First-principles data

According to r2SCAN, Be on Al's site next to O on As's site in zinc-blende AlAs (space group F-43m) (charge 0, C3v symmetry, local vibrational mode: the 6th highest of 7, in a phonon gap) (remark: its lab check passed, but had no case like this) has a harmonic ¹⁶O → ¹⁸O isotope shift for the defect O atom of -8.8 cm-1.
At the RPBE//r2SCAN+rVV10 level, the etch step HCl(g) → Cl (on 1 Zr) + H (on 1 O) (HCl splitting its H-Cl bond, starting over Zr and O) on monoclinic ZrO<sub>2</sub>(-111) hydroxylated with 2.3 terminal and 2.3 bridging OH plus 2.3 H<sub>2</sub>O per nm² (cell area 1.33 nm²) (remark: not checked against measurements) shows an E<sub>ads</sub> of the reactant (negative if bound) of 0.14 eV, an E(product) − E(separated reactants) of -0.70 eV and an energy of the same dissociation relative to the separated reactants, product in its lowest-energy structure found even if bonded otherwise than in the equation of -0.77 eV.
At the scalar-relativistic ωB97M-V level, an isolated pair of neutral Re and Ir atoms (lowest electronic state found, head-on collision, by centre-of-mass energy) (remark: not checked against measurements) shows a r<sub>min</sub>(E = 300 eV) of 0.996 angstrom, a r<sub>min</sub>(E = 1000 eV) of 0.768 angstrom and a r<sub>min</sub>(E = 3000 eV) of 0.583 angstrom.
At the r2SCAN with half a core hole level, an O atom (of a hydroxyl; neighbours Ga at 1.88 Å (which has 4 O), Zn at 1.98 Å (4 O); H at 1.037 Å; 1.04 Å from the defect) at interstitial H (charge +1; as a hydroxyl; nearest metals Ga at 2.3 Å, Zn at 2.4 Å, Ga at 2.4 Å, Ga at 2.6 Å and Zn at 2.7 Å) in amorphous Ga-Zn oxide (Ga:Zn = 1:2) (1 eV broadening, energy scale calibrated to ZnO's measured peak) (remark: such values missed their lab check; a learned potential made the glass) shows an oxygen K-edge photoabsorption onset (defined by σ reaching 0.25 Mb) of 533.68 eV, an O K-edge XAS intensity-weighted average energy (IWAE, 528–548 eV) of 540.37 eV, an energy of the 1st of 2 peaks in the oxygen K-edge X-ray absorption spectrum of 536.0 eV and an O K-edge photoabsorption peak location (no. 2 of 2) of 541.7 eV.
According to PBEsol, wurtzite Zn0.67Mg0.33O with Zr on 2.08% of the cation sites and compensating vacancies on 2.08% of the cation sites (stress-free, one quasi-random Zn30Mg16ZrO48 cell, lowest unconstrained path found for polarization reversal in 48 formula units) (remark: not checked against measurements) has an energy barrier to polarisation reversal, ΔE<sub>b</sub> of 30.8 meV per formula unit.
According to PBE0-D3(BJ)/SMD//B3LYP-D4, the aqueous cleavage of the Y-O bond of Y(OH)2(H2O)-OSi(OH)3 (a cluster model of a silicate of Y) by HF with H3O⁺ (3 further explicit waters, etchant at 1 mol/L, its parts already together, a path on which the metal first binds the new group) (remark: this method missed its lab check; the change with temperature is unreliable; the metal has fewer neighbors than in many solids, so may react far more easily than its film; the metal may hold too few waters; ωB97M-V's barriers on metals are below measured ones; forms with a further bridge, which can be much lower, were left out) has a log10(k<sub>Eyring</sub>/s⁻¹) per bond at 80 °C with 1 mol/L pre-associated etchant of 6.2.
At the r2SCAN level, O-site N (N<sub>O</sub>) in cuprite cuprous oxide (total magnetization (μB): 1 for q = 0, 0 for q = -1) (remark: such values missed their lab check) shows an E(q = 0, R<sub>eq</sub> of q = -1) − E(q = 0, R<sub>eq</sub> of q = 0) of 0.05 eV, a HR factor, q = 0, starting at the q = -1 geometry of 2.4, an accepting-mode phonon energy ħΩ for charge state 0, along the 0/-1 configuration coordinate of 7 meV, an E(q = -1, R<sub>eq</sub> of q = 0) − E(q = -1, R<sub>eq</sub> of q = -1) of 0.05 eV, a HR factor, q = -1, starting at the q = 0 geometry of 2.4 and an accepting-mode phonon energy ħΩ for charge state -1, along the 0/-1 configuration coordinate of 7 meV.
According to r2SCAN, a free-standing 0.81 nm thick (101) film of Al3Hf (space group I4/mmm) (D022 structure, 9 atomic layers, both faces Al-terminated and cut 0.90 Å above the next Al layer) (remark: this method missed its lab check on elements' work functions; partly reconstructed from the ideal cut) has a workfunction ϕ of 4.12 eV.